{"formula": "BaGaMg", "sg": "#129", "xc": "HISS", "density of states within about 0.2 eV of the Fermi level [states/eV per atom]": 0.651}
{"formula": "BaCaCd2Zn2", "sg": "#164", "xc": "r2SCAN meta-GGA", "density of states within about 0.2 eV of the Fermi level [states/eV per atom]": 0.792}
{"formula": "Mg3AuAl3Si2", "sg": "P-62m", "xc": "TM", "density of states within about 0.2 eV of the Fermi level [states/eV per atom]": 0.281}
{"formula": "Nb2V2CN3", "sg": "P2/m", "xc": "r2SCAN meta-GGA", "density of states within about 0.2 eV of the Fermi level [states/eV per atom]": 0.436}
{"formula": "InLaSrZn3", "sg": "#156", "xc": "HSE06 hybrid DFT", "density of states within about 0.2 eV of the Fermi level [states/eV per atom]": 0.482, "shear modulus (Hill average) [GPa]": 25.09, "Young's modulus (Hill average) [GPa]": 62.61, "elastic constant C11 [GPa]": 95.48, "elastic constant C12 [GPa]": 23.26, "elastic constant C13 [GPa]": 23.58}
{"formula": "As3Sc4Se", "sg": "#221", "xc": "BEEF-vdW", "density of states within about 0.2 eV of the Fermi level [states/eV per atom]": 0.249, "shear modulus (Hill average) [GPa]": 55.01, "Young's modulus (Hill average) [GPa]": 134.8, "elastic constant C11 [GPa]": 187.2, "elastic constant C12 [GPa]": 29.12, "elastic constant C44 [GPa]": 43.00}
{"formula": "MoNW", "sg": "#129", "xc": "WC", "density of states within about 0.2 eV of the Fermi level [states/eV per atom]": 0.410}
{"formula": "Cr4N", "sg": "#65", "xc": "HISS", "remark": "doubtful: it relaxed to a cell whose proportions differ from the given one's by over 8%", "density of states within about 0.2 eV of the Fermi level [states/eV per atom]": 0.535}